DFT results

According to DFT-r2SCAN, Ge<sub>Cd</sub> in stannite SnCdCu<sub>2</sub>S<sub>4</sub> (I-42m, #121) (1 in 4) has a lattice parameter along the a axis of 5.609 Å, a c of 10.84 Å, an average bond length at the dopant site (4 nearest neighbors) of 2.605 Å and a change in average atomic volume of 0.464 %.
According to r²SCAN+SOC, neutral N<sub>As</sub> (site 1 of 2) in In<sub>4</sub>NAs<sub>2</sub>Sb (R3m, #160) (32-atom cell) has a mean density of states in a window of roughly ±0.4 eV centred on E<sub>F</sub> of 0.130 states/eV per atom.
According to DFT (LDA), Mg<sub>2</sub>HgSnS<sub>3</sub>Te (Imm2, #44) (remark: doubtful: it includes the strain energy of another functional's geometry) has a ΔH<sub>f</sub> of -0.83 eV atom⁻¹.
At the DFT-HSE06 level, an In<sub>5</sub>Rh<sub>2</sub>Ba(010) slab (Immm, #71) (19.5 Å film) shows a calculated energy gap of 0.00 eV.